Simulation summary

orthorhombic RhPd4Ga2Ge [Pbam, no. 55]
functional: r2SCAN+rVV10
G: 46 GPa
Young's modulus of elasticity: 128 GPa

monoclinic ZrMo2O8 [C2/c, no. 15]
functional: DFT (r2SCAN)
G: 46 GPa
Young's modulus of elasticity: 120 GPa

Sr7Nb6O21 [R-3]
functional: DFT (r2SCAN)
G: 74 GPa
Young's modulus of elasticity: 189 GPa

Cu3S2 [R-3m]
functional: DFT (r2SCAN)
G: 23 GPa
Young's modulus of elasticity: 64 GPa

hexagonal La2Si3O9 [P63/m, no. 176]
functional: DFT (r2SCAN)
G: 32 GPa
Young's modulus of elasticity: 81 GPa

orthorhombic W4CoIr3 [Pmm2, no. 25]
functional: DFT (r2SCAN)
G: 165 GPa
Young's modulus of elasticity: 422 GPa

tetragonal RhCu12Ga3 [P4/mmm, no. 123]
functional: DFT (r2SCAN)
G: 52 GPa
Young's modulus of elasticity: 142 GPa

tetragonal Y2ThSiON4 [I4/mcm, no. 140]
functional: DFT (r2SCAN)
G: 127 GPa
Young's modulus of elasticity: 314 GPa

orthorhombic ZrTiRh [Amm2, no. 38]
functional: DFT (r2SCAN)
G: 49 GPa
Young's modulus of elasticity: 133 GPa

cubic ThMn26Co27 [Pm-3m, no. 221]
functional: DFT (r2SCAN)
G: 113 GPa
Young's modulus of elasticity: 285 GPa

Mn2FeRh4Sn [Pmmn]
functional: DFT (r2SCAN)
G: 91 GPa
Young's modulus of elasticity: 237 GPa

NaCu4Cd7 [P4/mbm]
functional: DFT (PBEsol)
G: 19 GPa
Young's modulus of elasticity: 52 GPa

cubic NaSr4B3N6 [Im-3m, no. 229]
functional: r2SCAN+rVV10
G: 45 GPa
Young's modulus of elasticity: 115 GPa

orthorhombic RbVO3 [Pbcm, no. 57]
functional: DFT (r2SCAN)
G: 14 GPa
Young's modulus of elasticity: 35 GPa

triclinic Sr15HgW8O40 [P1, no. 1]
functional: DFT (r2SCAN)
G: 49 GPa
Young's modulus of elasticity: 123 GPa

monoclinic Ca5Mn2N6 [Pm, no. 6]
functional: DFT (r2SCAN)
G: 36 GPa
Young's modulus of elasticity: 94 GPa

hexagonal RbSc12In11Ta4Se36 [P-6m2, no. 187]
functional: r2SCAN+rVV10
G: 12 GPa
Young's modulus of elasticity: 29 GPa

rhombohedral MgPdO3 [R-3, no. 148]
functional: r2SCAN+rVV10
G: 81 GPa
Young's modulus of elasticity: 211 GPa

rhombohedral Al2O3 [R-3, no. 148]
functional: DFT (r2SCAN)
G: 97 GPa
Young's modulus of elasticity: 249 GPa
observed: Al2O3 (phase not stated): shear modulus 162 GPa, Young's modulus 400 GPa (fiber)

orthorhombic LuB2C2 [Pbam, no. 55]
functional: DFT (PBEsol)
G: 158 GPa
Young's modulus of elasticity: 373 GPa

ScZrCoNi2ZnSb3 [P3m1]
functional: r2SCAN+rVV10
G: 59 GPa
Young's modulus of elasticity: 152 GPa

tetragonal BaSm2PdO5 [P4/mbm, no. 127]
functional: DFT (r2SCAN)
G: 65 GPa
Young's modulus of elasticity: 169 GPa

monoclinic Sr7CrTa4V4O24 [P2/c, no. 13]
functional: r2SCAN+U
G: 94 GPa
Young's modulus of elasticity: 240 GPa

monoclinic GdTiNbO6 [P21/c, no. 14]
functional: DFT (r2SCAN)
G: 65 GPa
Young's modulus of elasticity: 167 GPa